tungsten trisulfide [Pm-3m], uniaxially strained by +0.5% along [111] by PBEsol (remark: doubtful: the k-mesh, or the interpolation on it, may be too coarse) -> volume 25.0 A^3/atom
B5AlN4As2 [R3] by PBEsol -> volume 9.5 A^3/atom
HgZn5STe3Se2 [Pm] by r2SCAN -> direction-averaged hole mass mh (harmonic mean) 0.253 m_0
GeSe2 [R-3m] by rev-vdW-DF2 -> density of electronic states g(E) within roughly 0.2 eV on either side of the Fermi level 0.492 states/eV per atom, mean Fermi velocity ⟨vF⟩ 3.456 10⁵ m/s